Calculated properties

Compound  Case  Method  Remark  Formation energy per atom relative to the bulk metal [eV]
Ir_3/Cl:Si(100)-(2×1), each dimer atom singly Cl-capped  lowest-energy isomer located, incl. any surface reaction  r2SCAN+rVV10  this method missed its lab check; may include a change of the surface itself; an atom lies within the surface; the lowest form lies wholly beneath the top layer; it reacts with the surface, and a lower structure may well be missing  0.77